{"compound": "As in place of one Mo atom 0.7 Å below the Mo(111) surface", "method": "rev-vdW-DF2", "height of As above the clean surface's top atoms [Å]": -0.49, "displacement of As from the lattice site [Å]": 0.23, "distance from As to the nearest Mo [Å]": 2.68, "Bader charge of As [e]": -0.75, "largest displacement of a host atom [Å]": 0.08}